Computed values

AuIn2 (I4/mcm) by r2SCAN-L → near-Fermi-level density of states (DOS, window half-width ≈ 0.4 eV) 0.368 states/eV per atom
Co4CuAg (P4/nmm), superlattice with 2/2 periodicity by r2SCAN → near-Fermi-level density of states (DOS, window half-width ≈ 0.4 eV) 0.713 states/eV per atom, spin polarization around the Fermi energy -64.63 %, maximum atom-resolved spin moment 1.890 Bohr magnetons
Co2Al2SiGe (P4/nmm), superlattice with 2/2 periodicity by SOGGA11 → near-Fermi-level density of states (DOS, window half-width ≈ 0.4 eV) 0.582 states/eV per atom
Cr2Ru3Rh3Zn4 (Pmmm), superlattice with 2/2 periodicity by r2SCAN → near-Fermi-level density of states (DOS, window half-width ≈ 0.4 eV) 0.760 states/eV per atom, spin polarization around the Fermi energy 29.67 %, maximum atom-resolved spin moment 2.599 Bohr magnetons
Sc4SbAsS2 (R-3m), 1 + 1 superlattice by HSE06 → near-Fermi-level density of states (DOS, window half-width ≈ 0.4 eV) 0.338 states/eV per atom
CrFeIr2 (Pmm2) by r2SCAN → near-Fermi-level density of states (DOS, window half-width ≈ 0.4 eV) 0.915 states/eV per atom
WC-type tantalum(IV) carbide by PBEsol → near-Fermi-level density of states (DOS, window half-width ≈ 0.4 eV) 0.744 states/eV per atom
Y4Zn2MgAl (P4/mmm), superlattice with 1/1 periodicity by mBEEF → near-Fermi-level density of states (DOS, window half-width ≈ 0.4 eV) 0.687 states/eV per atom
Cu2SiGeAs2S2 (R3m), superlattice with 2/2 periodicity by r2SCAN → near-Fermi-level density of states (DOS, window half-width ≈ 0.4 eV) 0.067 states/eV per atom
CrMoP2 (P-3m1), superlattice with 1/1 periodicity by HSEsol → near-Fermi-level density of states (DOS, window half-width ≈ 0.4 eV) 0.319 states/eV per atom, G_Hill 177.0 GPa, Hill Young's modulus EH 427.4 GPa, maximum zone-centre phonon frequency ω_max of the modelled cell 476.9 cm-1, νH 0.208, polycrystalline longitudinal elastic wave velocity vl 8.375 km/s
Ba2Sr2Pt2AuZn (P3m1), superlattice with 4/4 periodicity by r2SCAN (remark: doubtful: differences from other cells or methods may come from unequal k-meshes, smearings or other settings) → near-Fermi-level density of states (DOS, window half-width ≈ 0.4 eV) 0.665 states/eV per atom
Ta4ReWMnCr (Pmm2), 1 + 1 superlattice by HISS+SOC → near-Fermi-level density of states (DOS, window half-width ≈ 0.4 eV) 0.387 states/eV per atom
LaZnAl2Ge (I4mm) by revTPSS → near-Fermi-level density of states (DOS, window half-width ≈ 0.4 eV) 0.447 states/eV per atom
SrNiPdGaSi (P4/nmm), superlattice with 1/1 periodicity by MS-B86bl → near-Fermi-level density of states (DOS, window half-width ≈ 0.4 eV) 0.548 states/eV per atom
TiZnGa (P63/mmc) by WC → near-Fermi-level density of states (DOS, window half-width ≈ 0.4 eV) 0.487 states/eV per atom
Pt2Co3Cu3 (R-3m), superlattice with 1/1 periodicity by r2SCAN → near-Fermi-level density of states (DOS, window half-width ≈ 0.4 eV) 0.683 states/eV per atom, spin polarization around the Fermi energy -64.05 %, maximum atom-resolved spin moment 2.050 Bohr magnetons